## In2Ga3AlN6 (space group Pm), neutral antisite Al on the Ga sublattice (site 3 of 3), calculated in a cell of 24 atoms
PBE results
theoretical widest DOS gap near the Fermi level EF: 0.633 eV
theoretical energy gap between occupied and unoccupied states: 0.633 eV

## WMoSi4 (space group P2)
PET-OMat-S (machine-learned potential) results
bulk elastic modulus: 205 GPa